{"compound": "SrTeS3", "space_group": "P212121", "method": "r2SCAN+rVV10", "CBM effective mass [m_0]": 0.99}
{"compound": "Ca3Pd3Au", "space_group": "Cmcm", "method": "r²SCAN", "reflectivity at 450 nm [%]": 42, "reflectivity at 550 nm [%]": 52, "reflectivity at 633 nm [%]": 53, "reflectivity at 650 nm [%]": 53}
{"compound": "Mn2Au", "space_group": "I4/mmm", "method": "r²SCAN", "ε_2^inter(3 eV)": 13, "ε_2^inter(5 eV)": 6.1}
{"compound": "Ti6In2C", "space_group": "Fm-3m", "method": "r²SCAN", "closest Ti–C contact distance [Å]": 2.13, "closest Ti–In contact distance [Å]": 2.98}
{"compound": "BaFe3(PO4)3", "space_group": "Imma", "method": "r2SCAN+U", "electron m* (∥ b) [m_0]": 16, "electron m* (∥ a) [m_0]": 18, "m_e* along c [m_0]": 37}
{"compound": "MoFeP2", "space_group": "P63/mmc", "method": "r²SCAN", "d ln M/d ln V": 1.59, "bulk modulus [GPa]": 187}
{"compound": "ordered Cs0.5Rb0.5ZnAs", "space_group": "P-3m1", "method": "r2SCAN+rVV10", "main component V_zz of the EFG tensor at Cs [×10²¹ V/m²]": -15.5, "Cs-site field-gradient asymmetry parameter": 0.00, "magnitude of the Cs quadrupole coupling constant [MHz]": 1.29, "highest ν_NQR(Cs) [MHz]": 0.276, "main component V_zz of the EFG tensor at Rb [×10²¹ V/m²]": -5.36, "Rb-site field-gradient asymmetry parameter": 0.00}
{"compound": "M′-samarium orthotantalate", "method": "r²SCAN", "valence-band hole effective mass at an angle of 41° to c [m_0]": 1.2, "hole effective mass along b [m_0]": 3.0, "m_h at 41° to the (100) plane normal [m_0]": 3.8}
{"compound": "Sr2MgIn7", "space_group": "P-4m2", "method": "r²SCAN", "free-carrier plasma energy without interband screening [eV]": 4.14, "minimum unscreened plasma energy over polarizations [eV]": 2.33, "position of the lowest plasmon resonance [eV]": 11.02, "−Re(ε)/Im(ε) at a wavelength of 633 nm": 0.11, "opaque-surface solar absorptance α_sol [%]": 39, "daylight transmittance of a 10 nm film [%]": 17}
{"compound": "CaCo2Si3", "space_group": "Cmcm", "method": "r²SCAN", "formation enthalpy [eV/atom]": -0.51}
{"compound": "DyRh2Si2", "space_group": "I4/mmm", "method": "r²SCAN", "free-carrier plasma energy without interband screening [eV]": 4.38, "minimum unscreened plasma energy over polarizations [eV]": 3.77, "position of the lowest plasmon resonance [eV]": 16.99, "−Re(ε)/Im(ε) at a wavelength of 633 nm": 0.15, "opaque-surface solar absorptance α_sol [%]": 42, "daylight transmittance of a 10 nm film [%]": 29}
{"compound": "C28H36O2S4Si2", "space_group": "P-1", "method": "r2SCAN+rVV10 shifted to the HSE06 gap", "n (λ = 589 nm, E at 43° to c)": 1.29, "n (λ = 589 nm, E at 47° to c)": 1.53, "RI at 589 nm (vibration direction 12° from b)": 2.13}